At the DFT-HSE06 level, orthorhombic Sc2Fe4SiGeC2 (space group No. 38) (remark: doubtful: the average over energy may be far from the value at the Fermi level itself, and can even change the other way) shows a N(E) within ~0.2 eV of E_F of 0.427 states/eV per atom. According to DFT (LDA), hexagonal VNbSe2Te2 (space group No. 187) has a N(E) within ~0.2 eV of E_F of 0.888 states/eV per atom, a spin polarization near E_F of 3.65 % and a largest on-site spin moment of 0.622 μ_B. At the vdW-DF2 level, Ir3Pd5 (space group Cmmm) shows a N(E) within ~0.2 eV of E_F of 1.589 states/eV per atom and a total-energy difference E − E_P4/mmm of -4.08 meV/atom. According to r2SCAN+rVV10, rhombohedral HgSnSeTe (space group No. 160) has a N(E) within ~0.2 eV of E_F of 0.397 states/eV per atom and an average band velocity magnitude at E_F of 7.662 10⁵ m/s.